First-principles data

| Formula | Space group | Case | Functional | Result |
|---|---|---|---|---|
| Au2InGaTe4 | I-42m | - | PBEsol | lowest q = 0 optical phonon frequency ν_opt (minus sign if imaginary) 20.15 cm⁻¹ |
| monoclinic Cd2Zn2TeS3 | Cm | - | MACE-MPA-0 (machine-learned potential) | lowest q = 0 optical phonon frequency ν_opt (minus sign if imaginary) 45.71 cm⁻¹ |
| rhombohedral LaZrO2 | R-3m | - | SevenNet-l3i5 (machine-learned potential) | lowest q = 0 optical phonon frequency ν_opt (minus sign if imaginary) 72.84 cm⁻¹ |
| Cs3TaSeTe3 | R3m | - | PET-OMat-S (machine-learned potential) | lowest q = 0 optical phonon frequency ν_opt (minus sign if imaginary) 24.09 cm⁻¹ |
| NiGe3S2Te2 | R-3m | - | MACE-MPA-0 (machine-learned potential) | lowest q = 0 optical phonon frequency ν_opt (minus sign if imaginary) -70.20 cm⁻¹ |
| monoclinic Cu4NiSn | C2 | - | PBEsol | lowest q = 0 optical phonon frequency ν_opt (minus sign if imaginary) 93.31 cm⁻¹ |
| C7H3F2Bi | P21/m | - | rVV10 | lowest q = 0 optical phonon frequency ν_opt (minus sign if imaginary) -30.28 cm⁻¹ |
| CaPdAg | Imma | - | PBEsol | lowest q = 0 optical phonon frequency ν_opt (minus sign if imaginary) 69.22 cm⁻¹ |
| monoclinic MgTiGe2O7 | C2 | - | rigid-ion Morse (force field) | lowest q = 0 optical phonon frequency ν_opt (minus sign if imaginary) -29.33 cm⁻¹ |
| tetragonal RuPtCuAl6 | P4mm | - | MACE-MPA-0 (machine-learned potential) | lowest q = 0 optical phonon frequency ν_opt (minus sign if imaginary) 76.64 cm⁻¹ |
| Ca2Co3Au | R-3m | - | PBEsol | lowest q = 0 optical phonon frequency ν_opt (minus sign if imaginary) 117.5 cm⁻¹ |
| CoPd2 | I4/mmm | - | PET-OMat-S (machine-learned potential) | lowest q = 0 optical phonon frequency ν_opt (minus sign if imaginary) 120.9 cm⁻¹ |
| In2PAs | P-4m2 | - | PBEsol | lowest q = 0 optical phonon frequency ν_opt (minus sign if imaginary) 47.83 cm⁻¹ |
| ZrV2Se4 | Cm | - | MACE-MPA-0 (machine-learned potential) | lowest q = 0 optical phonon frequency ν_opt (minus sign if imaginary) 79.02 cm⁻¹ |
| MgAg2TiSe4 | I-4 | - | BEEF-vdW | lowest q = 0 optical phonon frequency ν_opt (minus sign if imaginary) 26.09 cm⁻¹ |
| monoclinic Cs2UO2I4 | C2/m | - | MACE-MPA-0 (machine-learned potential) | lowest q = 0 optical phonon frequency ν_opt (minus sign if imaginary) 23.40 cm⁻¹ |
| monoclinic HfNbSe2Te2 | Cm | - | rVV10 | lowest q = 0 optical phonon frequency ν_opt (minus sign if imaginary) 69.80 cm⁻¹ |
| NaRuO3 | P21/c | - | PBEsol | lowest q = 0 optical phonon frequency ν_opt (minus sign if imaginary) 26.02 cm⁻¹ |
| hexagonal VCoSi | P-62m | - | MACE-MPA-0 (machine-learned potential) | lowest q = 0 optical phonon frequency ν_opt (minus sign if imaginary) 118.1 cm⁻¹ |
| AgKIn2O2 | Cm | - | MACE-MPA-0 (machine-learned potential) | lowest q = 0 optical phonon frequency ν_opt (minus sign if imaginary) 53.30 cm⁻¹ |
| monoclinic Nb3VMoC5 | Cm | - | PET-OMat-S (machine-learned potential) | lowest q = 0 optical phonon frequency ν_opt (minus sign if imaginary) 73.68 cm⁻¹ |
| tetragonal Rh8Ni | I4/mmm | - | GFN1-xTB (tight binding) | lowest q = 0 optical phonon frequency ν_opt (minus sign if imaginary) 89.43 cm⁻¹ |
| Na2BeGeSb2 | P3m1 | - | PBEsol | lowest q = 0 optical phonon frequency ν_opt (minus sign if imaginary) 32.07 cm⁻¹; absorption edge at α = 10 μm⁻¹ 1.452 eV; power reflection coefficient at 589 nm 48.05 %; refractive index at a wavelength of 589 nm 4.255; absorption index k at 589 nm 2.269; refractive index at a wavelength of 193 nm 0.733 |
| triclinic C10H12O8 | P-1 | under 3 GPa | rVV10 | lowest q = 0 optical phonon frequency ν_opt (minus sign if imaginary) 67.99 cm⁻¹ |
| rhombohedral ZrTiPt2Si2 | R3m | - | SevenNet-0+D3(BJ) (machine-learned potential) | lowest q = 0 optical phonon frequency ν_opt (minus sign if imaginary) 48.04 cm⁻¹ |
| tetragonal Sr2IrPt3In4 | P-4m2 | - | HSE06 | lowest q = 0 optical phonon frequency ν_opt (minus sign if imaginary) 33.33 cm⁻¹ |
| Cu6AlGe | P4/mmm | - | PET-OMat-S (machine-learned potential) | lowest q = 0 optical phonon frequency ν_opt (minus sign if imaginary) 103.6 cm⁻¹ |
| LiInGeS4 | I-4 | - | PET-OMAD-S+D3(BJ) (machine-learned potential) | lowest q = 0 optical phonon frequency ν_opt (minus sign if imaginary) 90.52 cm⁻¹ |
| ReMoP2 | P63/mmc | - | PBEsol | lowest q = 0 optical phonon frequency ν_opt (minus sign if imaginary) 83.60 cm⁻¹ |
| monoclinic Ga2PAs | Cm | +3% biaxial strain in (010), no Poisson relaxation | r²SCAN | lowest q = 0 optical phonon frequency ν_opt (minus sign if imaginary) 73.18 cm⁻¹ |
| cubic SrGeH6 | Fm-3m | - | PBEsol | lowest q = 0 optical phonon frequency ν_opt (minus sign if imaginary) -220.1 cm⁻¹ |
| TaCoRh6 | P4/mmm | - | SevenNet-l3i5 (machine-learned potential) | lowest q = 0 optical phonon frequency ν_opt (minus sign if imaginary) 73.32 cm⁻¹ |